Simulation summary

With r2SCAN+rVV10, we obtain for CsTa4Ru7Ge2As4 (space group I-4m2, tetragonal) a magnetization M of 0.00 μB per atom. Calculations on Li2Mg3SnP4 (lithium magnesium tin phosphide) (space group P-42m, tetragonal) with r2SCAN yield an elastic shear modulus of 35 GPa and a Young's modulus (Y) of 87 GPa. With r2SCAN, we obtain for zinc metaborate (ZnB2O4) (space group C2/c, monoclinic) a K_0 of 136 GPa. Calculations on In8Ge6BPO28 (space group Cm, monoclinic) with r2SCAN, harmonic yield a r2SCAN frequency of the lowest optical mode at Γ (negative values denote imaginary frequencies) of 36 cm^-1, a r2SCAN wavenumber of the highest optical mode at Γ excluding the non-analytical term of 1176 cm^-1, a lowest r2SCAN vibrational frequency among modes that double the unit cell (negative for an imaginary mode) of 42 cm^-1, a phonon ω_min (r2SCAN, negative if imaginary, else 0) of 0 cm^-1, a r²SCAN maximum phonon frequency ω_max of 1189 cm^-1 and a first moment of the normalized r2SCAN phonon density of states of 407 cm^-1. With r2SCAN, we obtain for the Rb-W-Mo-Bi compound RbW30Mo12Bi4 (space group P4/mmm, tetragonal) a flatness of the Wulff polyhedron of 9.4. Calculations on Rb2Ag2PdTe3 (rubidium silver palladium telluride) (space group P21/m, monoclinic) with r2SCAN+rVV10 yield a magnetization M of 0.00 μB per atom. With r2SCAN, we obtain for Mg7SnTe8 (magnesium tin telluride) (space group F-43m, cubic) an elastic shear modulus of 6 GPa and a Young's modulus (Y) of 16 GPa. Calculations on the Nd-Pd-Pb compound Nd2Pd2Pb (space group P4/mbm, tetragonal) with r2SCAN yield a K_0 of 83 GPa. Calculations on the (010) facet of Mg3Zr4N7 (magnesium zirconium nitride) (space group C2/m, monoclinic) with r2SCAN yield a γ_surf of 1.34 J m-2. Calculations on PtBr2F2 (space group Cmmm, orthorhombic) with rev-vdW-DF2 yield a volume per atom of 19.2 A^3/atom. Calculations on BaSnTeO6 (space group P312, trigonal) with r2SCAN yield a magnetization M of 0.00 μB per atom. Calculations on Rh2In3Te (rhodium indium telluride) (space group Fmm2, orthorhombic) with r2SCAN yield an elastic shear modulus of 40 GPa and a Young's modulus (Y) of 106 GPa. With r2SCAN, we obtain for Mg4GeS2(310) (space group Fd-3m, cubic) an ionization potential (IP) of 4.45 eV. Calculations on Ca2MgSnTe4 (space group R-3m) with G0W0 with spin-orbit coupling yield a theoretical band-gap energy of 2.01 eV. Calculations on Ag8Al (space group I4/mmm) with r2SCAN yield an E_f of -0.01 eV/atom. Calculations on beta-cobalt monoaluminide with r2SCAN yield a largest local moment of 0.59 Bohr magnetons, a magnetic polarization J of 0.00 T, a magnitude of the spin polarization at the Fermi level of 0.00 % and an energy advantage of parallel spin alignment over the best alternative arrangement of -21 meV per magnetic atom. With r2SCAN, we obtain for Ca4GdO4N (space group I4/m, tetragonal) an elastic shear modulus of 85 GPa and a Young's modulus (Y) of 207 GPa. Calculations on MgMo6O12 (magnesium molybdenum oxide) (space group R-3, rhombohedral) with HSE06 yield a theoretical smallest direct gap of 1.63 eV. With r2SCAN, we obtain for BaZnS2 (barium zinc sulfide) (space group Pnma, orthorhombic) a crystal density of 4.46 g/cc, a decomposition energy (negative if stable) of 30 meV/atom and an atomisation energy per atom of 4.04 eV/atom. With r2SCAN, we obtain for HfWN2 (hafnium tungsten nitride) (space group P63/mmc, hexagonal) a magnetization M of 0.00 μB per atom. Calculations on HgAl4O7 (mercury aluminum oxide) (space group C2/c, monoclinic) with r2SCAN yield an elastic shear modulus of 37 GPa and a Young's modulus (Y) of 101 GPa. With r2SCAN+rVV10, we obtain for the Sc-Nb-Bi compound ScNbBi2 (space group Pmma, orthorhombic) a magnetization M of 0.00 μB per atom. Calculations on MgHf2N2 (magnesium hafnium nitride) (space group P-3m1, trigonal) with r2SCAN yield a crystal density of 9.81 g/cc, an atomisation energy per atom of 6.22 eV/atom and an electronic DOS g(E_F) of 0.259 per eV per atom. Calculations on the (010) facet of Zr5W3Re4Si6 (zirconium tungsten rhenium silicide) (space group Amm2, orthorhombic) with r2SCAN yield a work function Φ of 3.94 eV.